DFT results

At the HSE06 at r2SCAN's lattice level, B_Mg–v_Mg in magnesium oxide MgO (space group Fm-3m) (charge state -1, Cs symmetry) shows a mean separation of the defect's boron atom from 2 neighbouring oxygen atoms of 1.383 Å.